Computed values

methylated amorphous SiO2 as a model for SiOCH, with 2.8 Si–CH3 nm⁻² and 1.4 OH nm⁻², reaction OH* + imidazole → N2C3H3* + H2O, supercell area of 1.45 nm²; r2SCAN+rVV10 (remark: one patch of a glass that a learned potential made; the slab may have a lower form); dTS(H–O) of the bond formed in the reaction 1.13 Å; dTS(Si–N) of the bond formed in the reaction 2.07 Å; N–H separation at the saddle point for the bond that breaks 1.39 Å; Si–O separation at the saddle point for the bond that breaks 1.78 Å; lower bound on the imaginary frequency along the reaction coordinate at the transition state 987 cm^-1; zero-point correction to the TS energy referenced to the separated reactants -0.08 eV